| compound | space group | system | method | result |
|---|---|---|---|---|
| PbSnTe2 | R-3m | (11-20) surface, 6.9 Å film | PBE | average nearest-neighbor distance ⟨d_NN⟩ 3.125 Å; extent of the slab's atomic coordinates along the surface normal 4.385 Å; minimum nearest-neighbour distance 3.089 Å |
| InGaSe2 | Pm | 2D sheet, 2L | PBE+D3(BJ) | average nearest-neighbor distance ⟨d_NN⟩ 2.552 Å; thickness between the outermost atoms 13.44 Å; average interlayer spacing 8.166 Å |
| Ni2NH | P-4m2 | neutral N vacancy, 32-atom cell | PBEsol | density of states within about 0.4 eV of the Fermi energy 0.451 states/eV per atom |
| MgHg2S3 | P3m1 | (11-20) surface, 6.2 Å film | r2SCAN | electron affinity (EA) 4.20 eV |